Computed values

formula; system; method; remark; log10 of the number of barrier crossings per second per free site from the gas at 1 Torr, 300 °C; log10 of the number of barrier crossings per second per free site from the gas at 1 Torr, 400 °C; log10 of the number of barrier crossings per second per free site from the gas at 1 Torr, 500 °C
2×1-reconstructed Ge(001), otherwise H-terminated; reaction Ge2H6(g) → Ge2H5* + H* (dissociative adsorption) at the two atoms of one dimer (bare Ge and bare Ge), 2.56 nm² supercell; transition-state theory on RPBE//r²SCAN+rVV10; r2SCAN+rVV10 missed its lab check on barriers; -4.5; -3.6; -2.9